crystal  method  volume [Å³ per atom]
zincblende Sn0.5Ge0.5  GFN1-xTB (tight binding)  28.3